Simulation summary

CeAgGe, (11-20) film, about 9 Å thick
functional: GGA-PBEsol
a-axis length: 7.387 Å
lattice constant b: 7.788 Å
mean nearest-neighbour distance: 2.732 Å
thickness t measured between outermost atomic centres: 6.959 Å

Sc₄RuAg [P4/mmm, #123]
functional: r²SCAN
a-axis length: 3.245 Å
cell length c: 11.87 Å